Calculated properties

Cu2 Fe5 Li5 O12 [Imm2, no. 44] by r2SCAN+U+rVV10 → mass per unit volume 4.84 g/cm³, energy relative to competing phases 33 meV atom⁻¹
Al2 Ca3 P4 [C2/c, no. 15] by r²SCAN → mass per unit volume 2.48 g/cm³, energy relative to competing phases -35 meV atom⁻¹, energy of cohesion 4.20 eV per atom; vs experiment: density 2.474 g/cm³ (monoclinic, 200 K, calculated from X-ray cell)
Al1 N2 Sc3 [P63/mmc, no. 194] by r²SCAN → mass per unit volume 3.62 g/cm³, energy relative to competing phases 59 meV atom⁻¹, energy of cohesion 5.78 eV per atom, N(EF) 0.35 per eV per atom
B2 La1 Pt6 [R-3m, no. 166] by r²SCAN → mass per unit volume 15.58 g/cm³, energy relative to competing phases 28 meV atom⁻¹, energy of cohesion 6.31 eV per atom, N(EF) 0.34 per eV per atom
Cu1 Sc1 Sr1 Te3 [Cmcm, no. 63] by r²SCAN → mass per unit volume 5.71 g/cm³, energy relative to competing phases -3 meV atom⁻¹, energy of cohesion 4.06 eV per atom
yttrium scandate [Pnma, no. 62] by r²SCAN → mass per unit volume 4.93 g/cm³, energy relative to competing phases 15 meV atom⁻¹, energy of cohesion 7.19 eV per atom; vs experiment: density 4.931 g/cm³ (perovskite, from unit-cell volume)
Rb1 Sb2 Sn2 [C2/m, no. 12] by r2SCAN+rVV10 → mass per unit volume 5.45 g/cm³, energy relative to competing phases 29 meV atom⁻¹, energy of cohesion 2.93 eV per atom, N(EF) 0.23 per eV per atom
Co6 Fe1 Mn1 [P4/mmm, no. 123] by r²SCAN → mass per unit volume 8.51 g/cm³, energy relative to competing phases 28 meV atom⁻¹, energy of cohesion 4.60 eV per atom, N(EF) 0.89 per eV per atom
kyawthuite (bismuth antimonate) [C2/c, no. 15] by r²SCAN → mass per unit volume 8.29 g/cm³, energy relative to competing phases -72 meV atom⁻¹, energy of cohesion 4.18 eV per atom
Al1 Re4 Ti5 [R-3m, no. 166] by r²SCAN → mass per unit volume 11.11 g/cm³, energy relative to competing phases 17 meV atom⁻¹, energy of cohesion 6.21 eV per atom, N(EF) 0.72 per eV per atom
LiCaAs [Pnma] by vdW-DF-cx → mass per unit volume 3.34 g/cm³, energy relative to competing phases -86 meV atom⁻¹
Cs2SnSb2S6 [P-3] by r2SCAN+rVV10 → mass per unit volume 4.12 g/cm³, energy relative to competing phases -9 meV atom⁻¹, energy of cohesion 3.45 eV per atom
Rb2 Te2 [Pbam, no. 55] by vdW-DF-cx → mass per unit volume 4.65 g/cm³, energy relative to competing phases -9 meV atom⁻¹
Hf3C2S [P63/mmc] by r²SCAN → mass per unit volume 11.61 g/cm³, energy relative to competing phases -7 meV atom⁻¹, energy of cohesion 7.57 eV per atom, N(EF) 0.15 per eV per atom
As1 Sc2 Te1 [R-3m, no. 166] by r2SCAN+rVV10 → mass per unit volume 5.35 g/cm³, energy relative to competing phases 39 meV atom⁻¹, energy of cohesion 5.01 eV per atom, N(EF) 0.46 per eV per atom
Sc4MgIn3 [Pmma] by r2SCAN+rVV10 → mass per unit volume 5.15 g/cm³, energy relative to competing phases 24 meV atom⁻¹, energy of cohesion 3.78 eV per atom, N(EF) 0.48 per eV per atom